First-principles data

crystal	symmetry	system	method	specific surface energy [J m⁻²]
NiTeO4(10-1) surface	P21/c, #14	-	r²SCAN+U	1.14
Pb4Sn11VTe16	Cm	(021) surface	r²SCAN+rVV10	0.35